Simulation summary

SevenNet-l3i5 (machine-learned potential) run on Sr2FeH6 (space group Fm-3m) finished: volume = 11.5 Å³/atom